| crystal | symmetry | system | functional | workfunction [eV] |
|---|---|---|---|---|
| tetragonal TaVRu2 intermetallic | P4/mmm | (110) surface plane, 4.1 Å thick layer | DFT-PBE | 4.5 |